DFT results

* Cu2HgO4 (space group I41/amd), neutral hydrogen interstitial (H_i), 28-atom cell, from the pure elements: DFT-HSE06 (remark: doubtful: it includes the strain energy of another functional's geometry) formation enthalpy -0.7 eV
* Sn2AsTe (space group R3m), Al substituting for As, 1 in 7: r2SCAN+SOC average DOS within approximately ±0.4 eV of the Fermi level 0.399 states/eV per atom
* AuCaCuGe2 (space group I-4m2), neutral gold vacancy (VAu), 25-atom cell, from the pure elements: MACE-MPA-0 (machine-learned potential) formation enthalpy 0.5 eV
* Ba2InSn (space group Cm): DFT-r2SCAN unit-cell parameter a 8.354 Å, unit-cell parameter b 4.823 Å, c 9.780 Å, volumetric mass density 4.473 g/cm3, average nearest-neighbor distance ⟨dNN⟩ 3.197 Å, average bond length from In to its 3 closest atoms 2.949 Å
* CoF6Li2Mg (space group R3), lithium-site lead (PbLi) (6-fold site), 1 in 8: DFT-PBEsol net spin magnetic moment per cell 11 μB, maximum local spin moment 2.449 μB
* As5P (space group Aem2), freestanding sheet, 2 layers: HSEsol calculated bandgap energy 0.7 eV
* AgMo5 (space group C2/m), (110) facet, 7.7 Å film: BEEF-vdW E_vac − EF 4.2 eV
* trigonal potassium hexahydridosilicate: DFT-PBEsol formation energy per atom -0.2 eV/atom